Simulation summary

- Ni2Cu7 [P-31m]: DFT (LDA) density of states within about 0.4 eV of the Fermi energy 0.569 states/eV per atom
- LaCu4Al8 [C2/m], Cd substituting for Al (14-fold site), 1 in 16: DFT-HSE06 density of states within about 0.4 eV of the Fermi energy 0.212 states/eV per atom
- BiInO2 [R-3m], Cd-for-In substitution (Cd(In)), 1 in 7: DFT-PBEsol density of states within about 0.4 eV of the Fermi energy 0.142 states/eV per atom
- InB4Sb5 [Cm], Si-for-B substitution (Si(B)) (site 2 of 2), 1 in 12: r2SCAN+SOC density of states within about 0.4 eV of the Fermi energy 0.178 states/eV per atom
- Mo5Nb6Ge [C2/m], Ta-for-Mo substitution (Ta(Mo)) (site 3 of 3), 1 in 10: r2SCAN-L density of states within about 0.4 eV of the Fermi energy 0.669 states/eV per atom
- Ba3Ge2Si2 [Immm], Ga-for-Si substitution (Ga(Si)), 1 in 10: DFT-PBEsol density of states within about 0.4 eV of the Fermi energy 0.545 states/eV per atom
- ZnPt7Si2 [I4/mmm], neutral antisite Zn on the Pt sublattice (Zn(Pt)) (12-fold site), 30-atom cell: DFT-HSE06 density of states within about 0.4 eV of the Fermi energy 0.266 states/eV per atom
- Zn3IrNi2La3 [P-6]: LAK density of states within about 0.4 eV of the Fermi energy 0.626 states/eV per atom
- Au3Ca4Sb [I4/mmm]: v2-sregTM density of states within about 0.4 eV of the Fermi energy 0.454 states/eV per atom
- Ca2Y3S6 [C2/m], Cl substituting for S (site 2 of 2), 1 in 18: OFR2 density of states within about 0.4 eV of the Fermi energy 0.304 states/eV per atom
- HfTa2Nb2C5 [R-3m], W substituting for Ta, 1 in 8: r2SCAN+D3(BJ) density of states within about 0.4 eV of the Fermi energy 0.275 states/eV per atom
- Ga3PtSr [I4mm], Au-for-Pt substitution (Au(Pt)), 1 in 5: DFT-r2SCAN density of states within about 0.4 eV of the Fermi energy 0.389 states/eV per atom
- rock-salt nickel oxide, Zn-for-Ni substitution (Zn(Ni)), 1 in 16: DFT-r2SCAN (remark: not the ground state; doubtful: two programs disagree under PBEsol) density of states within about 0.4 eV of the Fermi energy 0.016 states/eV per atom, cell spin magnetic moment 30 Bohr magnetons, maximum spin magnetic moment on a single atom 1.695 Bohr magnetons
- PtCu6 [R-3]: DFT-r2SCAN density of states within about 0.4 eV of the Fermi energy 0.304 states/eV per atom
- Ce2Si7 [Cmmm]: BEEF-vdW density of states within about 0.4 eV of the Fermi energy 1.127 states/eV per atom
- Zr8C5N3 [R-3m], P-for-C substitution (P(C)) (site 1 of 3), 20% P: WC density of states within about 0.4 eV of the Fermi energy 0.278 states/eV per atom